Simulation summary

At the r2SCAN+U level, InGeWO6 [P42nm] shows a quadrupole coupling size (Ge) of 21.7 MHz, a highest NQR line (Ge) of 3.40 MHz, a field gradient Vzz (W) of -16.9 ×10²¹ V/m² and a field gradient's asymmetry (W) of 0.66.

According to r2SCAN meta-GGA, MgRh2B [Pmma] has a quadrupole coupling size (B) of 0.450 MHz and a highest NQR line (B) of 0.225 MHz.